Simulation summary

transition-state theory on r2SCAN+rVV10 gives the reaction Nb-O + CH3OH → Nb-OCH3 + H-O of one molecule with one Nb-O bond in amorphous Nb₂O₅ network (at one 2.05 Å bond picked for a low transition state, with the attacked Nb bonded to 6 O, and the leaving O to 2 Nb at an angle of 135° to the bond) (remark: not checked against measurements; a learned potential made the glass; the attacked bond doesn't fully break; no tunnelling or back reaction) a decadic logarithm of the kinetic prefactor in s⁻¹ with the zero-point vibrational term at 25 °C of 14.7, a decadic logarithm of the kinetic prefactor in s⁻¹ with the zero-point vibrational term at 400 °C of 13.7 and a decadic logarithm of the kinetic prefactor in s⁻¹ with the zero-point vibrational term at 900 °C of 13.3.